First-principles data

According to r2SCAN+rVV10, a Pt monomer on bare InAs(110) (remark: the adatom is metastable, as it's lower once it enters or rearranges the surface) has a shortest distance to an As atom at the most stable adsorption site of 2.56 angstrom, a height above the topmost atom of the clean surface at the most stable adsorption site of -0.16 angstrom, a Bader charge at the most stable site of -0.58 e and an absolute value of the Hirshfeld-projected spin moment on the adatom, most stable site of 0.00 Bohr magnetons.